First-principles data

| compound | space group | system | measured | method | remark | result |
|---|---|---|---|---|---|---|
| cobalt silicide (Co3Si) | P63/mmc | (0001) facet, d_slab = 5.9 Å | - | PBEsol | - | DOS within ~0.2 eV of EF 1.235 states/eV per atom; degree of spin polarisation around EF -66.35 %; maximum spin magnetic moment on a single atom 1.367 μ_B |
| SrAlSi | P-6m2 | Cd substituting for Al, 1 in 8 | - | r2SCAN | - | a-axis lattice constant 4.284 Å; unit-cell edge length c 4.752 Å; average of the 3 shortest interatomic distances from the doping site 2.532 Å; ΔV/V (per-atom volumes) 1.001 % |
| inverse spinel magnesium orthotitanate | Imma | neutral antisite magnesium on the titanium sublattice, 28 atoms/cell | - | PBEsol | - | net μ_spin per cell 1.992 μ_B; maximum spin magnetic moment on a single atom 0.195 μ_B |
| Ru2Ir | Immm | (100) surface, 8.1 Å film | - | PBE | - | average nearest-neighbour interatomic distance 2.582 Å; film thickness (nucleus to nucleus) 6.503 Å; minimum atomic pair distance r_min 2.555 Å |
| W-Ta compound WTa2 | Fmmm | (010) facet, d_slab = 9.2 Å | - | PBEsol | - | vacuum work function 4.91 eV |
| tetragonal zirconia | - | (100) facet, d_slab = 7.1 Å | ZrO2 (tetragonal, P42/nmc): mean surface energy 0.9 J/m² (nanostructure, surface enthalpy, nanocrystalline samples, area from XRD crystallite size, oxide melt solution calorimetry) | LDA | - | surface energy γ 1.39 J/m^2 |
| potassium phosphide (K4P3) | Cmcm | - | - | r²SCAN+D3(BJ) | doubtful: it includes the strain energy of another functional's geometry | heat of formation -0.53 eV/atom |
| Cs2O6BrCl | Cm | (010) facet, d_slab = 9.6 Å | - | PBEsol | - | E_vac − E_VBM 6.52 eV |
| manganese bismuth | P63/mmc | (11-20) facet, d_slab = 4.3 Å | - | LDA | - | DOS within ~0.4 eV of EF 0.674 states/eV per atom; degree of spin polarisation around EF 2.23 %; maximum spin magnetic moment on a single atom 4.020 μ_B |
| barium calcium rhenium hydride (BaCaRe2H18) | P-3m1 | - | - | HSE06@PBE | - | calculated band gap 4.72 eV |
| V-Fe-Ni compound V6FeNi | Pm-3 | gallium incorporated on the iron sublattice, substitution level 1/4 | - | PBE | - | DOS within ~0.4 eV of EF 1.137 states/eV per atom |
| molybdenum diboride | P63/mmc | neutral vacant boron site (site 1 of 3), 48 atoms/cell | - | PBE | - | mean outward NN displacement Δr around the defect 0.062 Å; displacement d_max of the most displaced host atom 0.073 Å |